DFT results

## γ-TeO2, phosphorus replacing oxygen (next to 1 Te), 12.5% P
r2SCAN results
lattice constant a: 4.495 Å
cell parameter along the b axis: 4.990 Å
c lattice constant: 9.380 Å
avg. dopant–NN distance: 2.482 Å
volume change per atom: 10.21 %

## La2CoPtGe4 (#38), (010)-oriented surface, 6.4 Å film
r2SCAN results
E_vac − E_F: 3.84 eV